Q: What does r2SCAN give for the (001) Ba3MoO6 surface in P21/c?
A: The surface energy per unit area is 0.62 J m-2.

Task: estimate the r2SCAN result for InGaAl2O6 in C2/c.
Answer: density 4.79 g/cm3, formation energy ΔE_cp relative to the most competing phases 104 meV atom⁻¹ and cohesion energy 5.48 eV/atom